amorphous oxide of Ga and Zn in the atomic ratio 5:1, O atom (neighbours Ga at 1.84 Å (which has 4 O), Ga at 1.85 Å (4 O), Zn at 2.10 Å (4 O)), quenched structure 2, no defects, broadening of 1 eV, energy axis shifted so the ZnO peak matches experiment by r2SCAN with half a core hole (remark: not checked against measurements; a learned potential made the glass) → peak cross-section of the O K-edge absorption (1st of 3 peaks) 1.15 Mb, peak cross-section of the O K-edge absorption (2nd of 3 peaks) 1.10 Mb, peak cross-section of the O K-edge absorption (3rd of 3 peaks) 0.51 Mb
amorphous InGaZnO4 quenched at 270 K/ps, O atom (neighbours Ga at 1.86 Å (which has 5 O), Ga at 1.86 Å (3 O), Ga at 2.16 Å (5 O); 3.13 Å from the defect) at an O vacancy (charge 0; the missing O was bonded to 1 In and 2 Ga; nearest metals Ga at 1.4 Å, Ga at 1.5 Å, In at 2.3 Å, In at 3.3 Å and In at 3.7 Å), smeared by 1 eV, energy axis anchored to the peak position measured for ZnO by r2SCAN with a full core hole (remark: not checked against measurements; a learned potential made the glass; includes a lasting rearrangement of the glass) → peak cross-section of the O K-edge absorption (1st of 2 peaks) 1.01 Mb, peak cross-section of the O K-edge absorption (2nd of 2 peaks) 0.93 Mb